Crystal  Symmetry  System  Functional  Remark  Result
the reaction CN* → C* + N* on Mo/N-terminated β-Mo2N(001)  -  -  RPBE//rev-vdW-DF2  not checked against measurements  ΔE_rxn (species adsorbed separately) -0.84 eV
amorphous In-Zn-O with In:Zn = 1:2  -  O atom (bonded to 1 In and 3 Zn; 3.40 Å from the defect) at interstitial H (charge +1; as a hydroxyl; nearest metals Zn at 2.4 Å, Zn at 2.6 Å, Zn at 2.6 Å, Zn at 2.6 Å and Zn at 2.7 Å)  r²SCAN  not checked against measurements; a learned potential made the glass; the structure isn't a minimum in HSE06; without the cell's charged background, about 0.2 eV higher per unit of positive charge; with the core hole its sign may differ  initial-state chemical shift of the O 1s binding energy from its mean in the defect-free film 0.31 eV; ΔEB(O 1s, initial state) with respect to the same site in the defect-free cell -0.13 eV
transition state of the gas-phase protolysis Rh(cod)Cp + N2H4 → Rh(NH2NH)(cod) + CpH  -  singlet path; cod: 1,5-cyclooctadiene  ωB97X-D3(BJ)  -  bond-breaking Rh···C distance 2.39 angstrom; Mayer bond order (MBO) of the Rh–C bond being broken 0.68; bond-breaking H···N distance 1.58 angstrom; Mayer bond order (MBO) of the H–N bond being broken 0.19; r_Rh–N (forming bond) 2.02 angstrom; Mayer bond order of the forming Rh-N bond 0.74
bare Cu(111) slab  -  reaction Hf(NO3)4 → HfN4O12* (with its ring open) at a full inhibitor layer of aniline (bound by aniline → C6H6N* + ½ H2; 5.4 per nm²), less one molecule per cell,, lateral cell area: 1.48 nm²  rev-vdW-DF2//r2SCAN+rVV10  not checked against measurements  ΔEr for forming the adsorbed products from the non-interacting reactants 0.14 eV
dissociation of adsorbed ZnCl into adsorbed Zn and Cl on Mo(110)  -  -  rev-vdW-DF2  -  Zn-Cl bond length in the transition state (breaking bond) 2.83 angstrom; modulus of the imaginary harmonic frequency of the transition structure on a rigid slab 81 cm-1; net Bader charge on the adsorbate in the activated complex -0.52 e; ΔZPE‡ (forward) -0.01 eV
bare W(110) slab  -  reaction [C4H10N]* + Hf(NMe2)4 → NMe2* + [C4H10N]Hf(NMe2)3 (Hf(NMe2)4 = tetrakis(dimethylamido)hafnium) at a full inhibitor layer of butylamine (bound by BuNH2 → C4H10N* + ½ H2; 6.1 per nm²), 1.48 nm² periodic slab, gas held at 10 Pa  transition-state theory on optB88-vdW//r2SCAN+rVV10  not checked against measurements; an inhibitor lifts off the surface, over an unknown barrier; from a constrained structure, not a true saddle; with estimated vibrations  log k (base 10, k in s⁻¹) for the surface reaction from the adsorbed state at 250 °C -68.1
rutile SnO2  P42/mnm  interstitial B  r2SCAN with HSE06 band edges + a hydrogenic model with r2SCAN's band mass  a lower state may be missing; an unsure finite-size correction; the host's gap may be too narrow  (3+/2+) defect level above the top of the valence band 2.63 eV; (3+/2+) defect level below the bottom of the conduction band 0.22 eV
a-InGaZnO₄:Cl_i  -  at a site where it relaxes in charge state -1 to a chloride ion with Cl–Zn bond lengths of 2.30, 2.51 and 2.68 Å, Fermi level at the CBM, relative to ½Cl₂  r²SCAN  a learned potential made the glass; not checked against measurements; one site in one model  formation energy in charge state -1 -0.48 eV
dissociation of adsorbed CH into C* and H* on Ir(111)  -  -  r2SCAN+rVV10//rev-vdW-DF2  the same calculation in rev-vdW-DF2 missed its lab check  forward barrier Ea,fwd, referenced to the adsorbed reactant 1.05 eV
tungsten on the gallium site near the interface of a-HfO₂ on a-InGaZnO₄  -  z = 2.8 Å into amorphous InGaZnO₄, with z = 0 at interface 1  r²SCAN  one site in one model; one charge is only metastable; the glass itself may hold the carrier; the same calculation in HSE06 missed its lab check  thermodynamic transition level ε(+3/+2) relative to the valence band maximum of amorphous InGaZnO₄ 1.93 eV; thermodynamic transition level ε(+3/+1) relative to the valence band maximum of amorphous InGaZnO₄ 1.86 eV; thermodynamic transition level ε(+2/+1) relative to the valence band maximum of amorphous InGaZnO₄ 1.80 eV
a free-standing (-101) film of 8 cation layers cut from monoclinic (P21/c) HfO2  -  with 3 NH3 taken up on each face per 35 Å² cell  one-shot HSE06 on r2SCAN+rVV10 orbitals and geometries  not checked against measurements; some molecules are loosely bound and turn easily; sensitive to the arrangement of H; the k-mesh can miss a band edge  electron affinity from the bulk band edge for the surface with the higher vacuum level -0.35 eV; electron affinity χ of the lower-E_vac face, referenced to the bulk conduction band minimum -0.86 eV
decomposition of surface-bound CH₃NC(CH₃)O to surface-bound CH₃C(O)NCH₂ and hydrogen adatom on Rh(111)  -  -  RPBE//rev-vdW-DF2  not checked against measurements  ΔE_rxn (species adsorbed separately) 0.13 eV
Si  -  aluminum-vacancy pair (Al_Si–V_Si), overall spin moment 1 μB when the defect charge is 0, 2 μB when it is -1  r²SCAN  the spin is unsure; such values missed their lab check  emission bandwidth at 0 K for electron capture by a center of charge 0 0.06 eV; PL band width W(0 K) for hole capture by the -1 state 0.05 eV
H ingress at the Si-terminated (011) face of IrSi  -  axes b < a < c, 1.3 H atoms/nm², from its most stable site up to 2.15 Å deep to that 2.15 to 4.3 Å deep, no tunneling  BEEF-vdW + harmonic transition-state theory on rescaled rev-vdW-DF2 geometries and vibrations  not checked against measurements; a whole plane shifted sideways, so it may depend on the slab's size  decimal logarithm of the rate constant k in reciprocal seconds at 200 °C 8.9; decimal logarithm of the rate constant k in reciprocal seconds at 300 °C 9.6; decimal logarithm of the rate constant k in reciprocal seconds at 400 °C 10.1
amorphous mixed oxide of indium, gallium and zinc in the atomic proportions 1:3:6  -  O atom (bonded to 1 Ga and 3 Zn; to 1 In, 1 Ga and 2 Zn without the defect; 3.33 Å from the defect) at interstitial H (charge +1; as a hydroxyl; nearest metals Ga at 2.3 Å, Zn at 2.5 Å, In at 2.6 Å, In at 2.9 Å and Ga at 2.9 Å)  HSE06 on r2SCAN geometries  such values missed their lab check; a learned potential made the glass  ¹⁷O NMR quadrupolar coupling parameter C_Q -2.82 MHz
a-SiO₂ slab with 4.1 surface OH per nm²  -  reaction O-H* + MoO2Cl2 → O-MoO2Cl* + HCl at a full inhibitor layer of methanesulfonic acid (bound by MeSO3H + OH* → CH3SO3* + H2O; 3.4 per nm²), 1.45 nm² periodic slab, gas held at 10 Pa  transition-state theory on rev-vdW-DF2//r2SCAN+rVV10  not checked against measurements; one patch of a glass that a learned potential made; the slab has a lower form; with estimated vibrations  log k (base 10, k in s⁻¹) for the surface reaction from the adsorbed state at 400 °C -2.9
electron-impact cracking of BO(OH) gas to BO⁺ + OH + 2e⁻  -  -  B2GP-PLYP-D3(BJ)//ωB97X-D3(BJ)  not checked against measurements  minimum energy thermochemically required for the reaction at 0 K 19.14 eV
monoclinic ordered In₀.₁₂₅Al₀.₈₇₅N  Cm, #8  interstitial carbon atom, alloy with ordered site occupancies  G0W0 from r2SCAN + r2SCAN relaxation energies  a lower state may be missing; the host's gap may be too narrow; not converged with the cell's size; not checked against measurements  (2+/1+) defect level above the top of the valence band 2.16 eV; (1-/2-) defect level above the top of the valence band 4.30 eV
an adlayer of atomic Si on Si/Ti-terminated Ti5Si3(0001)  -  1.44 nm² cell  optB88-vdW//rev-vdW-DF2  not checked against measurements; lies above a mixture of thinner and denser layers in rev-vdW-DF2; its magnetic state may differ from rev-vdW-DF2's; the program warned about an electronic state  ΔEf per adsorbate at 8.3 nm^-2 vs. SiH₄(g) and H₂(g), mean -0.21 eV; ΔEf per adsorbate at 10.4 nm^-2 vs. SiH₄(g) and H₂(g), mean -0.20 eV; ΔEf per adsorbate at 12.5 nm^-2 vs. SiH₄(g) and H₂(g), mean -0.17 eV
amorphous mixed oxide of indium, gallium and zinc in the atomic proportions 2:2:1  -  In atom (bonded to 5 O at 2.06 to 2.20 Å) (the higher in coupling of 2 such), pristine structure from quench run 5  HSE06 on r2SCAN geometries  such values missed their lab check, which had only other elements; a learned potential made the glass  ¹¹⁵In nuclear quadrupole coupling constant (C_Q) 173 MHz
the gas-phase dissociation Cu(acac)(SMe2)⁺ → Cu(acac) + Me2S⁺  -  acac: acetylacetonato  ωB97M-V//ωB97X-D3(BJ)  not checked against measurements; the double hybrid and the other functionals disagree  ΔE of dissociation at 0 K 3.11 eV
Cu2O(100) with 5.6 bridging OH per nm² (a model of copper's native oxide)  -  reaction [C5H7O2]* + MoCl5 → Cl* + [C5H7O2]MoCl4* at a full inhibitor layer of acetylacetone (enol) (bound by Hacac + OH* → C5H7O2* + H2O; 2.8 per nm²), less one molecule per cell,, 1.43 nm² cell, gas at 10 Pa  transition-state theory on r2SCAN+rVV10  not checked against measurements; its electronic state is in doubt; with estimated vibrations  log10(A / s⁻¹) for the reaction from the adsorbed state at 400 °C 13.2; log k (base 10, k in s⁻¹) for the surface reaction from the adsorbed state at 400 °C 1.4
Y-Nb co-doped m-ZrO₂ (P21/c), 3.12 cat% Y and 3.12 cat% Nb  -  fully relaxed Zr₃₀YNbO₆₄ supercell, one special quasi-random structure  r2SCAN+rVV10  not checked against measurements  Hill-averaged bulk modulus 164 GPa; Hill-averaged shear modulus 92 GPa
near-interfacial V_O in an amorphous SiO₂/InGaZnO₄ bilayer, both layers amorphous  -  6.4 Å into the amorphous InGaZnO4 from interface 1, total charge 0, reaction: the O vacancy + H2 → 2 H on its cations  HSE06  one path at one site in one model; not checked against measurements  energy of the transition state relative to the final state 1.32 eV
first intermediate in the aqueous cleavage of the Si-N bond of Si(NH2)2(OH)-NHSiH3 (a cluster model of silicon nitride) by OH⁻ with N(CH3)4⁺  -  3 further explicit waters, etchant at 1 mol/L, its parts already together, associative path; at this point: adduct  B3LYP-D4/C-PCM  -  d(Si–N) for the bond to the leaving group 1.760 angstrom
reaction CuCl* + H* → Cu* + HCl* on Al-terminated θ-CuAl2(001)  -  -  r2SCAN+rVV10//rev-vdW-DF2  this method puts whole depositions too far uphill; the surface itself rearranges  ΔE_rxn (species adsorbed separately) 1.42 eV
Ca/Hf co-doped zinc-blende GaN (25% Ca and 25% Hf, as fractions of cation sites)  -  fully relaxed Ga₂₄Ca₁₂Hf₁₂N₄₈ supercell, one special quasi-random structure  PBEsol  not checked against measurements  lattice constant a 4.785 angstrom
gas-phase dissociative ionization e⁻ + CuH(vtms) → CuH + SiMe3(vinyl)⁺ + 2 e⁻  -  vtms: vinyltrimethylsilane  PBE0-D3(BJ)//ωB97X-D3(BJ)  not checked against measurements  minimum energy thermochemically required for the reaction at 0 K 10.16 eV
free pair of neutral hydrogen and nickel atoms  -  lowest state found, E(AB) − E(A) − E(B)  scalar-relativistic ωB97M-V  not checked against measurements  interaction energy at a separation of 0.6 Å 30.09 eV; interaction energy at a separation of 0.7 Å 16.03 eV; interaction energy at a separation of 0.8 Å 8.078 eV; interaction energy at a separation of 0.9 Å 3.343 eV; interaction energy at a separation of 1 Å 0.486 eV; interaction energy at a separation of 1.1 Å -1.217 eV
a free-standing (101) film of 5 cation layers cut from monoclinic (P21/c) Hf0.5Zr0.5O2  -  Hf and Zr in alternate planes, bare  r2SCAN+rVV10  not checked against measurements; the k-mesh can miss a band edge  ionisation energy on the higher-vacuum-level side 7.29 eV; IP (surface with the lower vacuum level) 6.60 eV; electron affinity (EA) at the higher-vacuum-level face 2.89 eV; electron affinity (E_vac − EC), lower-E_vac surface 2.20 eV; calculated Eg (counting any surface states) 4.40 eV
otherwise H-covered Si0.75Ge0.25(001)-2×1, strained to the lattice of Si (−1.0%)  -  reaction SiH2Cl2(g) → SiH2Cl* + Cl* (dissociative adsorption) at the two atoms of one dimer (bare Si and bare Si), 2.36 nm² cell  r2SCAN+rVV10  not checked against measurements; one random arrangement of the alloy  adsorption energy before reaction, E(adsorbed) − E(separated) -0.38 eV; E_rxn (product vs. separated reactants) -2.38 eV
isolated slab of 6 cation layers cut parallel to the (-201) plane of β-Ga₂O₃ (space group C2/m)  -  indexed with a = 12.2 Å, b = 3.0 Å, c = 5.8 Å, (2×1) slab, each surface with 2 adsorbed HF per 45 Å²  r2SCAN+rVV10  not checked against measurements  Δd_1,2/d_bulk (cation layers counted from the surface, average of both surfaces) 5.5 %; Δd_2,3/d_bulk (cation layers counted from the surface, average of both surfaces) -1.0 %; Δd_3,4/d_bulk (cation layers counted from the surface, average of both surfaces) 1.0 %